[GGA-PBEsol] HgBeS2 (P63mc): D_calc = 5.912 g cm⁻³, average nearest-neighbor distance ⟨dNN⟩ = 2.195 angstrom, lattice parameter a = 3.717 angstrom, unit-cell edge length c = 12.85 angstrom, average nearest-neighbor distance at the 4-coordinate Be site = 2.186 angstrom